MgCu2SiSe3Te (Cm, no. 8) | N12 | lowest zone-center optical phonon frequency (negative if imaginary): 51.76 cm^-1
Mn2VO4 (C2/m, no. 12), at the lattice parameters of Zn2VO4 | PBEsol | lowest zone-center optical phonon frequency (negative if imaginary): 72.33 cm^-1
Pt2IrSi3 (P4/mmm, no. 123) | PBEsol+SOC | computed band gap: 0.00 eV
HfTiSi (I4/mmm, no. 139) | HSE06 | DOS within ~0.2 eV of EF: 0.695 states/eV per atom | Hill shear modulus: 53.59 GPa | Hill-averaged Young's modulus: 143.4 GPa | c11: 176.4 GPa | c12: 157.8 GPa | c13: 87.36 GPa